First-principles data

Task: estimate the DD-RSH-CAM result for a W substitutional on Ga in cubic ordered Ga0.875Al0.125As (space group F-43m) (ordered compound, not a random alloy, Wyckoff site 4a, 4 × As at d_avg = 2.46 Å).
Answer: distance from the W atom to its nearest neighbour, As (charge +1) 2.45 Å, displacement of the W atom from the lattice site (charge +1) 0.05 Å, distance from the W atom to its nearest neighbour, As (charge 0) 2.47 Å, displacement of the W atom from the lattice site (charge 0) 0.10 Å, distance from the W atom to its nearest neighbour, As (charge -1) 2.41 Å and displacement of the W atom from the lattice site (charge -1) 0.02 Å